DFT results

| crystal | symmetry | case | functional | remark | result |
|---|---|---|---|---|---|
| ordered Y2NiSi0.5Ge1.5 | Cm, No. 8 | - | DFT-HSE06 | doubtful: it includes the strain energy of another functional's geometry | mixing enthalpy with respect to C2/m Y2NiSi2 and C2/m Y2NiGe2 5.928 meV per atom |
| La2Zn2In3 | P21/m | neutral La vacancy (12-fold site), 28-atom cell | DFT-PBEsol | - | mean density of states in a window of roughly ±0.4 eV centred on EF 0.638 states/eV per atom |
| Zn3CdHg2S6 | P1, No. 1 | - | DFT-PBEsol | - | vL (polycrystal) 4.200 km s⁻¹; transverse elastic wave velocity in the polycrystal 2.046 km s⁻¹; Debye temperature ΘD from the average sound velocity 244.5 K |
| MgLa2MnO6 | R-3, No. 148 | substitutional Cu on the Mg site (Cu_Mg), 1 in 4 | TPSSh | - | calculated widest DOS gap near the Fermi level EF 0.850 eV; calculated ε(lowest unoccupied) − ε(highest occupied) 0.000 eV; cell spin magnetic moment 13 Bohr magnetons; largest local magnetic moment (spin contribution) 2.769 Bohr magnetons |
| TaMo3Se6Te2 | Cm | neutral Se vacancy (site 3 of 6), 24-atom cell | r2SCAN+rVV10 | doubtful: the average over energy may be far from the value at the Fermi level itself, and can even change the other way | mean density of states in a window of roughly ±0.4 eV centred on EF 0.217 states/eV per atom |
| LiNbO3-type ZnTiO3 | R3c | - | DFT-r2SCAN | - | volume per atom 10.3 Å³/atom |
| La2Sn2O7 | Fd-3m, No. 227 | substitutional Hf on the Sn site (Hf_Sn), 1 in 8 | DFT-r2SCAN | - | lattice parameter a 10.73 Å; average distance from the dopant site to its 6 nearest neighbors 2.091 Å; ΔV/V (per-atom volumes) 0.183 % |
| NiTi | Pnma, No. 62 | (010) slab, 8.1 Å film | DFT-r2SCAN | - | mean density of states in a window of roughly ±0.2 eV centred on EF 1.024 states/eV per atom |
| RhPtPd4 | C2/m, No. 12 | (001) slab, 12.6 Å film | HSE12 | - | work function 4.84 eV |
| TaPd6Cu5 | - | thin (010)-oriented layer, about 12 Å thick ({110} on the underlying tetragonal axes), with Ag for the outermost Cu | DFT-PBEsol | - | mean density of states in a window of roughly ±0.2 eV centred on EF 0.318 states/eV per atom |
| ZnIn2 | Fm-3m, No. 225 | substitutional Ag on the In site (Ag_In), 1 in 16 | DFT-HSE06 | doubtful: it includes the strain energy of another functional's geometry | substitution energy E_sub 0.17 eV |
| alpha-PbO2-type MnF2 | - | neutral vacant F site (Va_F), 24-atom cell | DFT-r2SCAN | - | cell spin magnetic moment 1 Bohr magnetons; largest local magnetic moment (spin contribution) 4.458 Bohr magnetons |